First-principles data

orthorhombic Ta4GaTe2Se2S4 [Imm2, orthorhombic] / r²SCAN (remark: doubtful: the cell and its end members may not have kept one structure) / ΔH_mix relative to Ta4GaTe4S4 (F-43m) and Ta4GaSe4S4 (F-43m): 4.987 meV/atom